Simulation summary

At the r²SCAN level, Sc2MgPd2 in P4/mbm, tetragonal shows a DOS at the Fermi level of 0.80 per eV per atom.
According to r²SCAN, CoAl6Si2 in P-62m, hexagonal has a modulus of rigidity (G) of 68.1 GPa, an E of 168 GPa, a Poisson's ratio (μ) of 0.23, a density of 3.38 g/cm^3, a bulk modulus (K) of 103 GPa and a universal anisotropic index of 0.10.
According to r2SCAN shifted to the HSE06 gap+SOC, Fr2LiAl3F12 in R-3m, rhombohedral has a RI (long-wavelength limit) of 1.47, an ε∞ of 2.17, a 589 nm refractive index of 1.48, a double refraction at long wavelengths of 0.001, a Δn(589 nm) of 0.001 and an Abbe's number of 100.
At the HSE06 level, C9H27Si3Sn in R32, rhombohedral shows a theoretical smallest direct gap of 4.76 eV, a theoretical electronic band gap Eg with SOC included of 4.59 eV and a theoretical min. direct gap (incl. SOC) of 4.69 eV.
At the HSE06 level, Cs2U2O5F2 in C2/m, monoclinic shows a theoretical smallest direct gap of 3.31 eV.
At the r²SCAN level, YAuGe in P-62m shows a C11 of 160 GPa, a C12 of 65.0 GPa, a C13 of 73.9 GPa, a C33 of 168 GPa and a C44 of 60.8 GPa.
At the r²SCAN level, Ni6GeS2 in I4mm, tetragonal shows a Ni 3d partial density of states at the Fermi level per eV per Ni atom of 0.54, a Ge 4s partial density of states at the Fermi level per eV per Ge atom of 0.012, a Ge 4p partial density of states at the Fermi level per eV per Ge atom of 0.24 and a S 3p partial density of states at the Fermi level per eV per S atom of 0.32.
At the r²SCAN level, La4Zn3Al in R-3m shows a reflectance at 450 nm of 64 %, a reflectance at 550 nm of 62 %, a reflectance at 633 nm of 59 % and a reflectance at 650 nm of 59 %.